Computed values

* N2H4 adsorbed on Rh(211) precovered with 1.7 (EtCp) per nm², 1.78 nm² cell: rev-vdW-DF2 (remark: this method missed its lab check on clean surfaces; the clean surface's cell may differ in width) ΔE_ads relative to the clean surface (positive = weaker adsorption) 0.33 eV
* Ir(CH2CHCH2)3 adsorbed on CO-precovered Ir(111) with 5.6 CO per nm², periodic surface cell of 1.61 square nanometres: RPBE//rev-vdW-DF2 (remark: the same calculation in rev-vdW-DF2 missed its lab check on clean surfaces; it binds differently on the clean surface) ΔE_ads relative to the clean surface (positive = weaker adsorption) 0.39 eV
* CH3 adsorbed on Mo(110) precovered with 1.1 PhMe per nm², periodic surface cell of 1.75 square nanometres: optB88-vdW//rev-vdW-DF2 (remark: the same calculation in rev-vdW-DF2 missed its lab check on clean surfaces; the clean surface's cell may differ in width) ΔE_ads relative to the clean surface (positive = weaker adsorption) 0.02 eV
* Ru(cod)(CO)3 adsorbed on Ru(0001) precovered with 1.3 cod per nm², 1.59 nm² cell, cod: 1,5-cyclooctadiene: r2SCAN+rVV10//rev-vdW-DF2 (remark: the same calculation in rev-vdW-DF2 missed its lab check on clean surfaces; an adsorbed state may be short-lived; a ligand is bound by another atom than usual) ΔE_ads relative to the clean surface (positive = weaker adsorption) 0.02 eV